Within DFT-r2SCAN, triclinic Co₄Cu₅AgAl₄ [P1̄] is found to have an average nearest-neighbor distance around Cu (CN = 12) of 2.606 Å.
Cl substituting for C (site 4 of 4) in Ta2TiC3 [P-3m1] (1 in 24) was studied in r2SCAN+SOC, where its energy of substitution equals 3.1 eV.
Within DFT-PBEsol, monoclinic YSc₂Hf₃N₆ [C2/m] (remark: without LO-TO splitting) is found to have a highest optical phonon frequency at Γ of 600 1/cm.
Within DFT-HSE06, a neutral V_{Si} center (site 2 of 4) in monoclinic TiNi₃Si₄ [Pm] (supercell size: 32 atoms, reference: pure elements) (remark: doubtful: it includes the strain energy of another functional's geometry) is found to have a defect formation energy of 0.8 eV.
A neutral v_{Ga} center in cubic V₆RhGa [Pm3̄] (simulation box of 32 atoms) was studied in r2SCAN+SOC, where its density of states within about 0.4 eV of the Fermi energy equals 1.036 states/eV per atom.
A (010)-oriented slab of IrAsTe (thickness: approx. 12 Å) was studied in DFT-PBEsol, where its ionisation energy equals 5.0 eV.
Within DFT-HSE06, a (010)-oriented slab of La₂YRhPd₂Sn₃ (~13 Å slab cut parallel to {10-10} of the hexagonal parent structure, with Lu occupying the outermost La sites) is found to have a density of states within about 0.2 eV of the Fermi energy of 0.425 states/eV per atom.
Within DFT-PBEsol, monoclinic Sc₃NiZn₂ [P2/m] is found to have a bulk elastic modulus of 93 GPa.
orthorhombic TiNb₂Co₄Ge₄ [Imm2] was studied in DFT-PBEsol, where its enthalpy of formation equals -0.5 eV atom⁻¹.
Within DFT-PBEsol, orthorhombic ScTiNi₄Ga₂ [Amm2] is found to have a volume per atom of 13 Å3/atom.
Within r2SCAN+rVV10, monoclinic CsTaAsPO₈ [Cm] (remark: doubtful) is found to have an effective mass of electrons of 1.64 mₑ.
SrZn2Sn2 [P21/m] was studied in rev-vdW-DF2, where its calculated band gap equals 0.0 eV.